Computed values

[r2SCAN] a Ge dangling bond (backed by two Si and one Ge) with added H near the interface of SiO2 on relaxed Si0.5Ge0.5(001), 0.9 Å into the Si0.5Ge0.5 from interface 1 (remark: one site in one model; a lower structure may be missing; the same calculation in HSE06 missed its lab check): binding energy (positive if bound) relative to a free H atom (charge 0 before and after) = 3.30 eV, binding energy (positive if bound) relative to a free H atom (Fermi level at the VBM of Si0.5Ge0.5) = 3.30 eV, binding energy (positive if bound) relative to a free H atom (Fermi level at mid-gap of Si0.5Ge0.5) = 3.09 eV, binding energy (positive if bound) relative to a free H atom (Fermi level at the CBM of Si0.5Ge0.5) = 2.79 eV
[HSE06] an O vacancy with added H near the interface of amorphous SiO2 on amorphous InGaZnO4, 5.6 Å into the amorphous SiO2 from interface 1 (remark: one site in one model; not checked against measurements): binding energy (positive if bound) relative to a free H atom (charge +1 before and after) = 4.27 eV, binding energy (positive if bound) relative to a free H atom (Fermi level at the CBM of amorphous InGaZnO4) = 3.44 eV